Simulation summary

With r2SCAN+rVV10, we obtain for monoclinic La4GeBiTe2 (#10) a states at the Fermi level of 0.30 per eV per atom.
Calculations on anyuiite (AuPb2) with r2SCAN yield a states at the Fermi level of 0.34 per eV per atom.
Calculations on orthorhombic Y2PdGe3 (#69) with r2SCAN yield a states at the Fermi level of 0.44 per eV per atom.
Calculations on tetragonal La4BiTe7 (#115) with r2SCAN+rVV10 yield a states at the Fermi level of 0.18 per eV per atom.